Simulation summary

Task: estimate the DFT-r2SCAN result for Na interstitial at the Lomer dislocation in Si (space group Fd3̄m) (Burgers vector 1/2⟨110⟩, line along ⟨110⟩, glide plane (001), core structure: 5/7 ring, one defect per 15.4 Å of line) (remark: the crystal between the cell's cores is strongly sheared).
Answer: shortest bond length of Na at the dislocation core in the +1 charge state 2.82 Å, Löwdin charge on Na at the dislocation core in charge state +1 0.76 e, lowest-energy site to core center distance (q = +1) 0.3 Å and ΔV/V (Voronoi) of its most favorable site in the clean core (q = +1) 8.1 %